ordered In0.5Ga0.5Te (R3m, rhombohedral) | PBE+D3(BJ) | VRH shear modulus G: 15.83 GPa | E_Hill: 39.26 GPa | elastic stiffness c11: 59.89 GPa | elastic stiffness c12: 17.00 GPa | elastic stiffness c13: 12.27 GPa | elastic stiffness c33: 33.84 GPa
MgZnHf2O6 (R3) | SevenNet-0 (machine-learned potential) | VRH shear modulus G: 55.49 GPa | E_Hill: 148.4 GPa | elastic stiffness c11: 265.2 GPa | elastic stiffness c12: 135.2 GPa | elastic stiffness c13: 94.26 GPa | elastic stiffness c33: 208.9 GPa